First-principles data

ordered In0.5Al0.5As0.625Sb0.375 (No. 8) by PBEsol (remark: doubtful: it relaxed to a cell whose proportions differ from the given one's by over 8%) -> calculated energy gap between occupied and unoccupied states 0.000 eV
In2GaAlN4 (P-42m), Pb substituting for Ga, 1 in 4 by HSE06 -> calculated energy gap between occupied and unoccupied states 0.000 eV